- cubic LiIr2Zn [Fm-3m, no. 225]: r²SCAN E_form -0.01 eV per atom